Na2MgHfTe4 in #10
functional: GGA-PBEsol
elastic-constant Debye temperature T_D: 201.0 K

Au2In2SnSb in #160
functional: r²SCAN
density of states within about 0.2 eV of the Fermi energy: 0.306 states/eV per atom

PdNiInSn in #216
functional: HSEsol
computed bandgap energy: 0.00 eV

Zn3CdSb4P4 in #1
functional: MACE-MPA-0 (machine-learned potential)
speed of sound (shear waves, polycrystal): 1.730 km s⁻¹
elastic-constant Debye temperature T_D: 197.0 K

BeCdZn2Te4 in #160
functional: r²SCAN
remark: without LO-TO splitting
top zone-centre optical mode: 465 cm⁻¹

Zn5HgO6 in #12
functional: HSE
mean separation ⟨d⟩ between zinc and its 6 closest neighbors: 2.169 Å

Pb4CdSTe4 in R-3m
functional: HSE
lowest optical-branch frequency at the BZ center (negative for an imaginary mode): 23.18 cm⁻¹

ordered Cd0.625Hg0.375S in #156, under biaxial strain of -3% in the (0001) plane
functional: PET-MAD-S 1.6+D3(BJ) (machine-learned potential)
remark: without LO-TO splitting
top zone-centre optical mode: 322 cm⁻¹

L10 AuCu, uniaxial [100] strain of +1%
functional: HSE
remark: doubtful
strain energy: 0.860 meV/atom

Zr2Ge in #140
functional: HSE
density of states within about 0.2 eV of the Fermi energy: 0.403 states/eV per atom

In2BP3 in I-4m2
functional: GGA-PBEsol
lowest optical-branch frequency at the BZ center (negative for an imaginary mode): 51.48 cm⁻¹
lattice thermal conductivity at 300 K, averaged over x, y and z: 11.43 W/mK
isotropic average of the lattice thermal conductivity tensor at 300 K in the absence of isotopic disorder: 11.47 W/mK

La2Al3Ge in P-6m2, on the lattice of Sr2Al3Ge
functional: HSE
computed bandgap energy: 0.00 eV